Rh6CuNiAl4 in No. 139 by TM → D(E) averaged from about 0.4 eV below to about 0.4 eV above EF 0.584 states/eV per atom, spin polarization around the Fermi energy -21.13 %, max. atomic spin moment ms 1.026 Bohr magnetons
HfIrGe in Pnma, (100) surface, 6.5 Å film by HSEsol → workfunction 3.1 eV
MgHgS2(1 0 0) in No. 33, film thickness 3.5 Å by HSE06+BSE → Eb (lowest direct exciton) 1.238 eV, lowest bright exciton energy 1.853 eV
PdAu3Cu2In3 in No. 189 by PBEsol → volume 17 Å³/atom
Pb4MgSe4S in No. 79 by WC (remark: doubtful: it includes the strain energy of another functional's geometry) → E_form -0.7 eV atom⁻¹
Rh2NiAl3 in No. 123 by HSE06 → bulk modulus B0 201 GPa
Ca2Pd6Sn(0001) in No. 164, film thickness 11.9 Å by r2SCAN+D3(BJ)+SOC → E_surf 1.3 J/m2
Bi5Sb7, (010) film, about 13 Å thick ({11-20} on the underlying hexagonal axes), with P for the outermost Sb by HSE06 → theoretical energy gap 0.5 eV
Ni2CuAl4(11-20) in No. 160, film thickness 5.5 Å by PBEsol (remark: doubtful: the k-mesh, or the interpolation on it, may be too coarse) → D(E) averaged from about 0.2 eV below to about 0.2 eV above EF 0.611 states/eV per atom
Ag2In2Se3Te in C2, Ga substituting for In, 1 in 8 by PET-OMat-S (machine-learned potential) → substitutional energy 0.0 eV
Hf2Ni2AlSb(0 1 0) in No. 122, film thickness 10.5 Å by r²SCAN → IP 4.1 eV
Y4GeBiSe2 in P2/m, Sn substituting for Bi, 1 in 4 by r²SCAN → D(E) averaged from about 0.4 eV below to about 0.4 eV above EF 0.237 states/eV per atom
FeCuBi2O6 in No. 146 by r²SCAN (remark: not the ground state; doubtful) → max. atomic spin moment ms 3.633 Bohr magnetons
Ba2BiSbO6 in C2/m, (010) surface, 6.0 Å film by r2SCAN+D4 (remark: doubtful: it includes the strain energy of another functional's geometry) → E_surf 0.9 J/m2
AlB2-type HfB2 in P6/mmm by HSE06 → D(E) averaged from about 0.4 eV below to about 0.4 eV above EF 0.087 states/eV per atom
GeSb2Te4 in R3m, Mg substituting for Ge, 14.3% Mg by r2SCAN+rVV10 → a-axis length 4.230 angstrom, unit-cell edge length c 42.79 angstrom, average bond length at the dopant site (3 nearest neighbors) 2.851 angstrom, relative change in volume per atom 0.157 %
PtAl3 in No. 63, neutral v_Pt defect, 32-atom simulation cell by HSE12 → D(E) averaged from about 0.4 eV below to about 0.4 eV above EF 0.221 states/eV per atom
Sn4S6SeTe in R3m by HSE06 → theoretical widest band gap in the vicinity of the Fermi level 0.993 eV, theoretical energy gap between occupied and unoccupied states 0.993 eV
CoNi2Sb in No. 123, Pb_Sb defect, 1 of 8 replaced by PBEsol → substitutional energy 1.4 eV
Ra2MnF6 in No. 164, neutral v_Ra defect, vs. pure elements, 27 atoms/cell by r²SCAN (remark: doubtful: the cell's symmetry or starting geometry may have kept it from a lower structure) → formation enthalpy 6.8 eV
BaPd2Sb2 in No. 129, Bi_Sb defect (4-fold site), 1 of 12 replaced by r²SCAN → D(E) averaged from about 0.4 eV below to about 0.4 eV above EF 0.497 states/eV per atom
Ti3W(0 0 1) in No. 63, film thickness 6.6 Å by HSE06 → theoretical energy gap 0.0 eV
Cs2CoSiO4 in No. 36, substitutional vanadium impurity at the Si site, 1 of 4 replaced by r²SCAN → total spin moment ms of the cell 11 Bohr magnetons, max. atomic spin moment ms 2.483 Bohr magnetons
Fe2Co2Pd(1 0 1) in No. 139, film thickness 10.9 Å by PBEsol → workfunction 4.4 eV